Simulation summary

Formula  Space group  System  Method  Remark  Result
NbTi2Si2  No. 127  scandium substituting for titanium, 1 in 12  HSE06  -  density of states within about 0.4 eV of the Fermi energy 0.410 states/eV per atom
Bi9La2Ca  No. 123  neutral missing bismuth atom (site 1 of 4), 24-atom cell  vdW-DF3-opt1  -  density of states within about 0.4 eV of the Fermi energy 0.620 states/eV per atom
PdRh2Nb  No. 123  -  optPBE-vdW  -  density of states within about 0.4 eV of the Fermi energy 0.690 states/eV per atom
Zn3Ga3Al  R-3  neutral Zn-on-Ga antisite, 28-atom cell  HSE12  -  density of states within about 0.4 eV of the Fermi energy 0.232 states/eV per atom
In4HgSe3  Pmn21  -  PBEsol  -  density of states within about 0.4 eV of the Fermi energy 0.097 states/eV per atom
Pd3V2  No. 139  -  HSEsol  -  density of states within about 0.4 eV of the Fermi energy 0.683 states/eV per atom
La5B2N4O2  No. 2  neutral missing boron atom, 26-atom cell  OFR2  -  density of states within about 0.4 eV of the Fermi energy 0.211 states/eV per atom
Cu2PuSi2  No. 139  -  HSE06  not the ground state  density of states within about 0.4 eV of the Fermi energy 0.205 states/eV per atom; spin polarization P close to the Fermi level 5.64 %; highest spin moment of any atom 4.753 μ_B
Ga2MgCa  No. 123  -  HSE12  -  density of states within about 0.4 eV of the Fermi energy 0.260 states/eV per atom
PdPtHfMg  No. 216  neutral platinum-on-hafnium antisite, 32-atom cell  LDA  -  density of states within about 0.4 eV of the Fermi energy 0.525 states/eV per atom
Sc3Ir2Sn  P4/mmm  -  PBEsol  -  density of states within about 0.4 eV of the Fermi energy 0.472 states/eV per atom
AlCr4V  No. 216  neutral missing vanadium atom, 24-atom cell  r²SCAN  -  density of states within about 0.4 eV of the Fermi energy 0.785 states/eV per atom
CaCu2Ga3  P6/mmm  Au substituting for Cu, 1 in 12  PBEsol  -  density of states within about 0.4 eV of the Fermi energy 0.259 states/eV per atom
ordered Zr0.5Ti0.5Si2  No. 51  -  PBEsol  -  density of states within about 0.4 eV of the Fermi energy 0.283 states/eV per atom
Pt8Ti  No. 139  gold substituting for platinum (next to 11 Pt and 1 Ti), 6.25% Au  r²SCAN  -  density of states within about 0.4 eV of the Fermi energy 0.772 states/eV per atom
Pd3Co  No. 123  platinum substituting for palladium (next to 12 Pd), 1 in 24  HSE12s  -  density of states within about 0.4 eV of the Fermi energy 0.308 states/eV per atom; spin polarization P close to the Fermi level -24.71 %; total magnetization of the cell 25.81 μ_B; highest spin moment of any atom 2.589 μ_B
ordered W0.5Mo0.5  No. 146  neutral interstitial oxygen, 32-atom cell  MS0  -  density of states within about 0.4 eV of the Fermi energy 0.554 states/eV per atom
SnCuAgTe3  No. 11  neutral tellurium-on-silver antisite, 24-atom cell  r²SCAN  doubtful: the cells may differ in a second way, such as a distortion that only some of them made, so their differences needn't come from the stated change  density of states within about 0.4 eV of the Fermi energy 0.408 states/eV per atom
La2Sb  P4/nmm  neutral La vacancy (5-fold site), 24-atom cell  TPSS  -  density of states within about 0.4 eV of the Fermi energy 1.157 states/eV per atom
Cu2VNbGe4  No. 99  neutral interstitial hydrogen, 32-atom cell  HSE06  -  density of states within about 0.4 eV of the Fermi energy 0.175 states/eV per atom
Ga2PdPtLa  No. 67  -  optB88-vdW  -  density of states within about 0.4 eV of the Fermi energy 0.591 states/eV per atom
Hg11InCa20  No. 35  -  MS0  -  density of states within about 0.4 eV of the Fermi energy 0.809 states/eV per atom
BiSc3YTe3  No. 38  -  PBEsol  -  density of states within about 0.4 eV of the Fermi energy 0.640 states/eV per atom; Γ-point frequency of the computational cell's topmost phonon branch 211.6 cm⁻¹; energy relative to the composition-weighted average of Sc4BiTe3 and Y4BiTe3 in their Cmmm forms 10.72 meV per atom
GaCaBa  No. 129  neutral calcium interstitial, 24-atom cell  LDA  -  density of states within about 0.4 eV of the Fermi energy 1.007 states/eV per atom
RuSe2  C2/m  -  rVV10  -  density of states within about 0.4 eV of the Fermi energy 0.462 states/eV per atom
Co2CuAgAl4  C222  -  HSEsol  -  density of states within about 0.4 eV of the Fermi energy 0.102 states/eV per atom
SnIr2U2  No. 127  indium substituting for tin, 25% In  LDA  -  density of states within about 0.4 eV of the Fermi energy 2.276 states/eV per atom; spin polarization P close to the Fermi level 35.52 %; highest spin moment of any atom 0.724 μ_B
AlCu2Ta  No. 123  neutral aluminum-on-copper antisite, 32-atom cell  r²SCAN  -  density of states within about 0.4 eV of the Fermi energy 0.417 states/eV per atom
Mn2TaS6  -  arsenic substituting for sulfur (next to 2 Mn and 1 Ta) in a sheet, 1 in 18  r²SCAN  -  density of states within about 0.4 eV of the Fermi energy 0.309 states/eV per atom; spin polarization P close to the Fermi level -39.37 %; total magnetization of the cell 15.31 μ_B; highest spin moment of any atom 2.831 μ_B
PtFe8  No. 139  neutral platinum-on-iron antisite (next to 13 Fe and 1 Pt), 27-atom cell  HSE06  -  density of states within about 0.4 eV of the Fermi energy 0.359 states/eV per atom; spin polarization P close to the Fermi level -34.85 %; total magnetization of the cell 70.5 μ_B; highest spin moment of any atom 3.228 μ_B
Rh2NiFe7Ta2  No. 6  far pair  HSE12s  -  density of states within about 0.4 eV of the Fermi energy 0.389 states/eV per atom; spin polarization P close to the Fermi level -41.53 %; total magnetization of the cell 43.66 μ_B; highest spin moment of any atom 3.256 μ_B
Cr4NiGaS8  I-4m2  Bi substituting for S (next to 3 Cr and 1 Ni), 1 in 16  SCAN+rVV10  doubtful  density of states within about 0.4 eV of the Fermi energy 0.251 states/eV per atom; spin polarization P close to the Fermi level 28.32 %; total magnetization of the cell 21.18 μ_B; highest spin moment of any atom 2.931 μ_B